Computed values

Within HSE06 hybrid DFT, MnRu4Sn3 (I4/mmm) is found to have a formation energy of -0.30 eV per atom. Within optPBE-vdW, rhombohedral AlCu<sub>3</sub>Ni<sub>3</sub>Ru (No. 160) (remark: doubtful: it includes the strain energy of another functional's geometry) is found to have a formation energy of 0.00 eV per atom. cubic InCo<sub>2</sub>Ge (No. 225) was studied in BEEF-vdW, where its formation energy equals 0.13 eV per atom. Within PET-MAD-S 1.6 (machine-learned potential), tetragonal Ge<sub>4</sub>SSe<sub>2</sub>Te (No. 119) is found to have a formation energy of -0.07 eV per atom. Within r2SCAN-L, rhombohedral AlPt (No. 166) (remark: doubtful: it includes the strain energy of another functional's geometry) is found to have a formation energy of -0.81 eV per atom. As measured, AlPt (P213) has a formation enthalpy of -47.95 kcal/mol (298 K). Within r2SCAN meta-GGA, Pt4Au2InGa (P4/mmm) is found to have a formation energy of -0.32 eV per atom. Within WC, orthorhombic Sc<sub>2</sub>S<sub>2</sub>Te (No. 71) is found to have a formation energy of -1.77 eV per atom. Within HSE06 hybrid DFT, monoclinic Nb<sub>2</sub>Cs<sub>3</sub>S<sub>11</sub> (No. 15) (remark: doubtful: it includes the strain energy of another functional's geometry) is found to have a formation energy of -0.98 eV per atom.